Simulation summary

SiC2N4 (Pn-3m), Co substituting for C, 1 in 16 by N12 (remark: doubtful: it includes the strain energy of another functional's geometry) => substitution energy 5.56 eV
GaZn2Ti3 (C2/m, #12), cadmium replacing gallium (CdGa), substituted fraction x = 1/6 by PET-OMat-S (machine-learned potential) => substitution energy 1.26 eV